DFT results

HSE run on KNaLi2Be4Sb2P2 in Cm (remark: doubtful: it includes the strain energy of another functional's geometry) finished: energy of mixing from KNaLi2Be4P4 and KNaLi2Be4Sb4 in the C2/m structure = 29.67 meV/atom
PBE0 run on KNaLi2Be4Sb3P in Cm (remark: doubtful: it includes the strain energy of another functional's geometry) finished: energy of mixing from KNaLi2Be4P4 and KNaLi2Be4Sb4 in the C2/m structure = 22.65 meV/atom